Simulation summary

crystal & space group & system & functional & remark & result \\
\hline
MgScZr & I4mm & - & HSEsol & - & electronic DOS in a window of about ±0.2 eV centered on the Fermi energy 0.484 states/eV per atom; average band velocity magnitude at E$_{F}$ 3.938 10⁵ m/s \\
KRbPdH$_{2}$ & Cmcm & - & rev-vdW-DF2 & - & orientationally averaged effective hole mass (harmonic average) 1.502 m_e \\
LuZr$_{4}$ & I4/m & in the ScZr$_{4}$ lattice & r2SCAN & - & electronic DOS in a window of about ±0.2 eV centered on the Fermi energy 1.401 states/eV per atom; isotropically averaged Drude plasma energy 4.803 eV; Drude ħω_p (ab-plane component) 4.792 eV; directionally averaged resistivity–mean free path product 8.503 10⁻¹⁶ Ω m²; ρ$_{0λ}$ within the basal plane 8.725 10⁻¹⁶ Ω m² \\
SrPdP & P$\bar{6}$m2 & - & LAK & - & electronic DOS in a window of about ±0.2 eV centered on the Fermi energy 0.404 states/eV per atom; average band velocity magnitude at E$_{F}$ 6.654 10⁵ m/s \\
MgBeSi$_{2}$P$_{4}$ & I$\bar{4}$ & - & r2SCAN & - & ρ 2.366 g cm⁻³; average nearest-neighbour interatomic distance 2.269 Å; cell length a 5.365 Å; unit-cell parameter c 10.41 Å; mean nearest-neighbour (NN) distance of magnesium for a coordination number of 4 2.467 Å; mean nearest-neighbour (NN) distance of beryllium for a coordination number of 4 2.233 Å \\
W2CSi & Imm2 & - & r2SCAN+rVV10+SOC & - & electronic DOS in a window of about ±0.2 eV centered on the Fermi energy 0.224 states/eV per atom; average band velocity magnitude at E$_{F}$ 4.671 10⁵ m/s \\
HfS2 & R-3m & - & PET-OMat-S+D3(BJ) (machine-learned potential) & - & lowest Γ-point phonon frequency excluding acoustic modes (imaginary reported as negative) 142.4 cm⁻¹ \\
RbScGeBr$_{6}$ & P312 & - & HSE06 & - & theoretical VBM–CBM gap 3.87 eV \\
Mg$_{2}$In & P$\bar{6}$2m & - & vdW-DF2 & - & average volume per atom 24.9 Å^3/atom \\
MoRu$_{2}$Al & P4/mmm & - & r2SCAN+rVV10 & doubtful: it includes the strain energy of another functional's geometry & formation energy -0.40 eV atom⁻¹ \\
SrSnWO6 & P312 & - & r2SCAN & without LO-TO splitting & maximum zone-center phonon frequency (no LO-TO splitting) 782 cm⁻¹ \\
K$_{2}$MgBrClI$_{2}$ & Immm & - & r2SCAN+D4 & - & orientationally averaged effective hole mass (harmonic average) 1.147 m_e \\
Cd$_{3}$HgSeTe$_{3}$ & Amm2 & in the Pb$_{3}$HgSeTe$_{3}$ lattice & HSE06 & - & theoretical direct gap E$_{g}$,dir 0.385 eV \\
HfAu5 & P-62m & - & PET-OMat-S (machine-learned potential) & - & bulk modulus 139 GPa \\
CsK$_{3}$Ag$_{2}$Sb$_{2}$ & Pm & - & r2SCAN & - & formation energy -0.49 eV atom⁻¹ \\
Cd$_{3}$HgSeS$_{2}$Te & Cm & - & r2SCAN & - & formation energy -0.60 eV atom⁻¹ \\
KSe8 & I-4m2 & - & HSE06 & - & formation energy -0.08 eV atom⁻¹ \\
Ca$_{2}$Au$_{2}$CoNiP$_{4}$ & C222 & - & PBEsol & doubtful: the cell isn't fully relaxed & formation energy -0.57 eV atom⁻¹ \\
MoAl & Fd-3m & - & PBEsol & doubtful & average band velocity magnitude at E$_{F}$ 5.163 10⁵ m/s \\
Ba$_{2}$SrMoO$_{6}$ & Fm$\bar{3}$m & - & HSE06 & - & formation energy -2.67 eV atom⁻¹ \\
Zr$_{3}$TaC$_{2}$N$_{2}$ & R$\bar{3}$m & under biaxial strain of +3% in the (0001) plane, other dimensions fixed & HSE06 & - & electronic DOS in a window of about ±0.2 eV centered on the Fermi energy 0.274 states/eV per atom; total energy per atom referenced to zero strain 41.41 meV atom⁻¹; mean in-plane stress σ$_{∥}$ (positive = tensile) 17.44 GPa \\
TiP & Fm-3m & on the lattice of AlP & PBEsol+DMFT & - & maximum dynamically screened moment of a d shell in the paramagnetic state 0.140 μB; largest instantaneous d-shell magnetic moment 1.606 μB; ratio of the quasiparticle effective mass to the band mass 1.197 \\
Na2PbCl6 & P-3m1 & - & PBEsol & doubtful: two programs disagree under PBEsol & orientationally averaged effective hole mass (harmonic average) 2.064 m_e \\
LaCo$_{2}$Ge$_{2}$ & I4/mmm & in the LaAu$_{2}$Ge$_{2}$ lattice & WC & - & electronic DOS in a window of about ±0.2 eV centered on the Fermi energy 0.782 states/eV per atom; electron spin polarization in an energy window around E$_{F}$ 15.05 %; largest atomic spin magnetic moment 0.813 μB \\